InTh$_{8}$ (I4/mmm) by DFT (r2SCAN) -> number of electrons in occupied 6d states per Th atom 2.9, centre of gravity of the occupied Th 6d states with respect to the Fermi energy -1.48 eV, number of electrons in occupied 5f states per Th atom 0.4, centre of gravity of the occupied Th 5f states with respect to the Fermi energy -0.83 eV, number of electrons in occupied 5s states per In atom 1.1, centre of gravity of the occupied In 5s states with respect to the Fermi energy -5.66 eV
PdAcCsO$_{3}$ (C2/m) by DFT (r2SCAN) -> formation energy per atom -2.12 eV per atom
Ga$_{3}$La$_{2}$Ge (Fmmm) by DFT (r2SCAN) -> bare intraband plasma frequency ħω_p 3.38 eV, lowest of the three principal unscreened plasma energies 2.92 eV, lowest plasmon energy ħω_pl 13.26 eV, localised surface plasmon Q factor (−ε$_{1}$/ε$_{2}$) for 633 nm light 0.27, solar absorptance of an opaque sample 48 %, daylight transmission at 10 nm thickness 32 %
NiYCsCl$_{6}$ (P312) by r2SCAN+U+rVV10 -> effective mass of electrons 33.00 m_0
ZnRhRuTi (P4mm) by DFT (r2SCAN) -> reflectivity (450 nm) 56 %, reflectivity (550 nm) 53 %, reflectivity (633 nm) 54 %, reflectivity (650 nm) 54 %
CrLi$_{2}$NaF$_{6}$ (R3) by r2SCAN+U -> net magnetization 0.32 T
Ag$_{2}$MgY$_{8}$ (C2/m) by DFT (r2SCAN) -> Drude plasma frequency 1.54 eV, v$_{F}$,rms 1.93 ×10⁵ m/s, resistivity–mean free path product (ρλ) 43.3 ×10⁻¹⁶ Ω m², smallest principal plasma frequency 1.44 eV, ω$_{p}$,max 1.60 eV, ρλ along the most favorable axis 39.3 ×10⁻¹⁶ Ω m²
VBiCaO$_{5}$ (P$\bar{1}$) by DFT (r2SCAN) -> distance between the nearest vanadium and oxygen atoms 1.68 angstrom, distance between the nearest bismuth and oxygen atoms 2.11 angstrom, distance between the nearest calcium and oxygen atoms 2.33 angstrom
C$_{6}$H$_{7}$O$_{2}$P (Pna2$_{1}$) by r2SCAN+rVV10 shifted to the HSE06 gap -> refractive index n$_{a}$ at 589 nm 1.66, refractive index n along [010] at λ = 589 nm 1.82, RI at 589 nm (along c) 1.90
Al$_{3}$Cr$_{2}$W$_{4}$C$_{3}$ (C2/c) by DFT (r2SCAN) -> Drude plasma frequency 2.47 eV, v$_{F}$,rms 2.74 ×10⁵ m/s, resistivity–mean free path product (ρλ) 24.6 ×10⁻¹⁶ Ω m², smallest principal plasma frequency 1.85 eV, ω$_{p}$,max 2.82 eV, ρλ along the most favorable axis 20.2 ×10⁻¹⁶ Ω m²
IrAsP (P21/c) by r2SCAN shifted to the HSE06 gap -> refractive index extrapolated to infinite wavelength 3.89, electronic dielectric constant 15.1, refractive index at 589 nm 4.86, zero-frequency electronic birefringence Δn(0) 0.173, Δn(589 nm) 0.614, photon energy at which the direct absorption coefficient reaches 1 μm⁻¹ 1.83 eV
Au$_{3}$AgCa$_{2}$ (Cm) by DFT (r2SCAN) -> width of the energy range where the principal components of Re ε differ in sign 0.00 eV, absorptive part ε$_{2}$ of the interband dielectric function averaged from 800 to 2500 nm 23